With LAK on r²SCAN geometries, we obtain for a Zn atom (bonded to 4 O; 2.85 Å from the defect) at an O vacancy (charge 0; the missing O was bonded to 1 In, 1 Ga and 1 Zn; nearest metals In at 1.5 Å, Zn at 1.7 Å, Ga at 2.7 Å, Zn at 2.9 Å and Zn at 3.5 Å) in a-InGaZnO4 at a low density of 4.75 g/cm³ (remark: such values missed their lab check; a learned potential made the glass; includes a lasting rearrangement of the glass) a ⁶⁷Zn quadrupole coupling constant (C_Q) of 23.0 MHz.